Calculated properties

GdCuO2 (space group P63/mmc), under 1.5 GPa pressure | rigid-ion Morse (force field) (remark: doubtful: it relaxed to a cell whose proportions differ from the given one's by over 8%; without LO-TO splitting) | highest zone-center phonon frequency: 795 cm⁻¹
Al5P4As (space group I-4), under 1.5 GPa pressure | DFT-r2SCAN (remark: without LO-TO splitting) | highest zone-center phonon frequency: 446 cm⁻¹